First-principles data

## ZnTe in F-43m, interstitial Li at the intrinsic stacking fault on (111), charge +1
PBEsol on r2SCAN geometries results
remark: not checked against measurements
minimum segregation energy over sites in the planar fault, for the side of the polar fault on which the defect has the lower energy, negative if bound to the fault: -0.022 eV

## hexagonal Ta2AlC in P63/mmc, vacancy-mediated copper diffusion, occupying the Al lattice site, associated with a missing Al atom
DFT-r2SCAN results
remark: not checked against measurements; activation energies built on it missed their lab check
activation energy for migration within the (001) plane: 0.67 eV
highest transition-state energy among the impurity hops, referenced to the ground-state impurity–vacancy complex: 0.56 eV

## Pt(PF3)3 adsorbed on Si-terminated PtSi(011) (axes b < a < c)
RPBE//rev-vdW-DF2 results
remark: the same calculation in rev-vdW-DF2 missed its lab check
formation energy w.r.t. Pt(s) + HF(g) + PH3(g) + H2(g): -4.39 eV

## gaseous Fe(mmp)3, mmp: 1-methoxy-2-methyl-2-propoxo
ωB97M-V//PBE0-D3(BJ) results
spin multiplicity 2S+1 of the electronic ground state: 6